Computed values

Experimentally, KHO (P21/m) has a formation enthalpy of -424.7 kJ/mol, or -1.467 eV/atom (298 K). Calculations on KHO (P21/c) with DFT-PBEsol yield a formation energy per atom of -1.39 eV per atom. Calculations on Ca2Zn2CuAl (Cmcm) with OFR2 (remark: doubtful: it includes the strain energy of another functional's geometry) yield a formation energy per atom of -0.27 eV per atom. Calculations on Hf6GaP2 (P-62m) with r2SCAN+SOC (remark: doubtful: it includes the strain energy of another functional's geometry) yield a formation energy per atom of -0.84 eV per atom. Calculations on Al3AsP2 (Cc) with DFT (LDA) yield a formation energy per atom of -0.59 eV per atom. Calculations on Ti2FePdSb2 (I-42d) with MACE-MPA-0 (machine-learned potential) yield a formation energy per atom of -0.57 eV per atom. Calculations on Pt2AgZn2 (P4/mbm) with hybrid DFT (HSE06) (remark: doubtful: it includes the strain energy of another functional's geometry) yield a formation energy per atom of -0.48 eV per atom. With r2SCAN+D3(BJ), we obtain for TiRe2S3Se3 (Cm) a formation energy per atom of -0.82 eV per atom. With DFT-PBEsol, we obtain for MoIr5RhGa (Pmmm) a formation energy per atom of -0.29 eV per atom. With r2SCAN+SOC, we obtain for BaCaF2 (R-3m) a formation energy per atom of -3.12 eV per atom. Calculations on Ni8CuAg5 (Amm2) with DFT (r2SCAN) yield a formation energy per atom of 0.20 eV per atom. With optB86b-vdW, we obtain for Fr2GeP2 (Ibam) (remark: doubtful: it includes the strain energy of another functional's geometry) a formation energy per atom of -0.39 eV per atom. Calculations on KBS2 (R-3c) with DFT (LDA) (remark: doubtful: it includes the strain energy of another functional's geometry) yield a formation energy per atom of -0.92 eV per atom. Calculations on CuAg3TiTe4 (I222) with PET-OMat-S (machine-learned potential) yield a formation energy per atom of -0.30 eV per atom. With hybrid DFT (HSE06), we obtain for Rh2Pt4In7Sn (Pm) a formation energy per atom of -0.49 eV per atom. Calculations on Hf3ZrTi2S4Se8 (P1) with rVV10 yield a formation energy per atom of -1.34 eV per atom. With hybrid DFT (HSE06), we obtain for Pt4Pd3Sb (I4/mmm) (remark: doubtful: it includes the strain energy of another functional's geometry) a formation energy per atom of -0.26 eV per atom. With DFT-PBEsol, we obtain for Lu2Rh5B4 (Fmmm) a formation energy per atom of -0.72 eV per atom. With PET-OMat-S (machine-learned potential), we obtain for Ti6Co5Ir (Immm) a formation energy per atom of -0.48 eV per atom. Calculations on tripotassium hydrogen diselenate (C2/m) with vdW-DF-cx yield a formation energy per atom of -1.29 eV per atom. Calculations on La3NTeSe (P21/m) with hybrid DFT (HSE06) (remark: doubtful: it includes the strain energy of another functional's geometry) yield a formation energy per atom of -1.78 eV per atom. With DFT-PBEsol, we obtain for Au3Ag9Sn4 (P3m1) a formation energy per atom of 0.07 eV per atom. Calculations on HgSn3SbP (P21/m) with SevenNet-l3i5 (machine-learned potential) yield a formation energy per atom of 0.06 eV per atom. Calculations on MnFe2Pt8 (C2/m) with vdW-DF2 (remark: doubtful: it includes the strain energy of another functional's geometry) yield a formation energy per atom of -0.09 eV per atom. Calculations on Sr2ZrMnO6 (Fm-3m) with DFT-PBEsol (remark: not the ground state) yield a formation energy per atom of -2.89 eV per atom.